Calculated properties

amorphous SiO2 surface with an OH density of 4.1 nm⁻², reaction O-H* + HfCpCl3 → O-HfCl3* + CpH (HfCpCl3 = trichloro(cyclopentadienyl)hafnium) at a full inhibitor layer of bis(dimethylamino)dimethylsilane (bound by SiMe2(NMe2)2 + H* → SiC4H12N* + C2H7N; 2.1 per nm²), less one molecule per cell,, 10 Pa gas pressure, 1.45 nm² cell | transition-state theory on rev-vdW-DF2//r2SCAN+rVV10 (remark: not checked against measurements; one patch of a glass that a learned potential made; the reference layer relaxed to a lower form; the slab has a lower form; with estimated vibrations) | log10 of the net turnover frequency in s⁻¹ at 150 °C, neglecting competing reactions: -13.8 | log10 of the net turnover frequency in s⁻¹ at 250 °C, neglecting competing reactions: -11.7 | log10 of the net turnover frequency in s⁻¹ at 350 °C, neglecting competing reactions: -10.2